DFT results

Task: estimate the r2SCAN+rVV10 result for Zr substituting for Ta (next to 8 Co and 4 Ru) in Ta2Ru3Co3 [P-4m2] (1 in 8).
Answer: D(E) averaged from about 0.4 eV below to about 0.4 eV above E_F 1.035 states/eV per atom

Q: What does HISS give for the Ir2CuO6(100) surface [No. 136] (8.9 Å film)?
A: The work function is 7.6 eV.

Q: What does HISS give for the Pt3AuZn4(110) surface [No. 123] (10.1 Å film) (remark: doubtful: it includes the strain energy of another functional's geometry)?
A: The surface energy γ is 1.6 J/m².

Q: What does DFT-PBEsol give for ordered PdSe1.25S0.75 [No. 146]?
A: The atomic volume is 18 Å³ per atom.

Task: estimate the HISS+SOC result for a (11-20) slab of PtB (platinum monoboride) [No. 164] (7.7 Å film).
Answer: calculated bandgap energy 0.0 eV

Task: estimate the mBEEF result for the (100) surface of BeAg2SnS4 [I-42m] (10.5 Å film) (remark: doubtful: it includes the strain energy of another functional's geometry).
Answer: surface energy γ 0.7 J/m²

Q: What does DFT-r2SCAN give for the LiLa2TaO6(11-20) surface [No. 148] (11.3 Å film) (remark: doubtful: the cells may differ in a second way, such as a distortion that only some of them made, so their differences needn't come from the stated change)?
A: The calculated bandgap energy is 4.2 eV.

Q: What does DFT-r2SCAN give for a zinc-on-indium substitution in rock-salt indium nitride [No. 225] (1 in 16)?
A: The lattice constant a is 4.638 angstrom, the avg. dopant–NN distance (6 neighbors) is 2.318 angstrom and the volume change per atom is -1.098 %.